Computed values

cubic BAs (space group F-43m), Sb on B's site, net spin 1 μB at charge +1 and 0 μB at charge 0 by r2SCAN (remark: this method missed its lab check) → (1+/0) level relative to the valence band maximum 1.03 eV, (1+/0) level's depth below the conduction band minimum 0.34 eV
H-terminated Si(110) (one H per top Si atom) with 7.2 H per nm² replaced by I, 1.25 nm² slab cell by r²SCAN+rVV10 (remark: a rebuilt layer, which a real surface needn't reach) → pre-modification mean Bader charge of surface Si that becomes bonded to 1 added I 0.67 e, mean Bader charge of surface Si bonded to 1 added I, after modification 0.46 e, d_bb(Si–Si), mean over intact back bonds, before modification, surface Si bonded to 1 added I 2.345 angstrom, mean bond distance from surface Si carrying 1 added I to its back-bonded Si neighbours, intact bonds, after modification 2.354 angstrom